{"formula": "zinc-blende GaAs", "sg": "F4̄3m", "case": "Ir-for-Ga substitution (Ir_Ga), charge +1, spin 1/2, about C3v symmetry, nucleus: As with 4 Ga at 2.45 to 2.46 Å, 6.14 Å from the atom with the most spin, mean of 3 alike", "xc": "r2SCAN on HSE06 geometries", "remark": "sensitive to the k-mesh; the isotropic part lacks core polarization; in a test radical the isotropic part was over 25% off the all-electron value", "isotropic ⁷⁵As hyperfine coupling a [MHz]": 47.4, "axial ⁷⁵As hyperfine coupling b (A∥ = a + 2b) [MHz]": 5.53}